{"compound": "TaBiSn2O6", "space_group": "P4/mmm, tetragonal", "method": "PBEsol", "remark": "without LO-TO splitting", "highest phonon wavenumber at q = 0 (without LO–TO splitting) [cm⁻¹]": 731}
{"compound": "BeCl2", "space_group": "P-3m1", "system": "+0.8% uniaxial strain along [1-100]", "method": "PBEsol+D3", "calculated minimum direct energy gap [eV]": 6.147}
{"compound": "MoWSe4", "space_group": "P-6m2, hexagonal", "method": "GFN1-xTB (tight binding)", "remark": "doubtful: it relaxed to a cell whose proportions differ from the given one's by over 8%", "reciprocal of the direction-averaged inverse hole effective mass [m_e]": 0.674}
{"compound": "ZnFeO2", "space_group": "P-6m2, hexagonal", "method": "MACE-MPA-0 (machine-learned potential)", "remark": "not the ground state", "average volume per atom [Å3/atom]": 12}
{"compound": "V6Li3O13", "space_group": "C2/m, monoclinic", "method": "r2SCAN", "max. atomic spin moment ms [μ_B]": 1.480}
{"compound": "In2GaTe2S2", "space_group": "Pm", "system": "+3% uniaxial strain along [100]", "method": "PBE+D3(BJ)", "average volume per atom [Å3/atom]": 29}
{"compound": "Bi2Ag3Cs3", "space_group": "P-6m2, hexagonal", "method": "PET-OMAD-S (machine-learned potential)", "heat of formation [eV/atom]": 0.2}
{"compound": "SnCu2Ag", "space_group": "P-6m2, hexagonal", "method": "WC", "calculated Eg [eV]": 0.0}
{"compound": "lithium monoboride", "space_group": "P63/mmc, hexagonal", "system": "applied [0001]–[1-100] shear of +4.5%", "method": "SCAN", "average DOS within approximately ±0.2 eV of the Fermi level [states/eV per atom]": 0.134, "ΔE vs. the undeformed cell [meV atom⁻¹]": 0.548, "tangential stress [GPa]": 0.352}
{"compound": "zincblende gallium monophosphide", "space_group": "F-43m, cubic", "system": "ε_biax = +2.4% in the (001) plane", "method": "GFN1-xTB (tight binding)", "softest optical mode frequency at q = 0 (negative if unstable) [cm⁻¹]": 285.6}
{"compound": "Cs4CaPb3Br12", "space_group": "Im-3m", "method": "r2SCAN", "electron band mass [m_e]": 0.30}
{"compound": "MoS3", "system": "sheet, +1% biaxial strain in its plane", "method": "PBEsol", "EA [eV]": 5.6}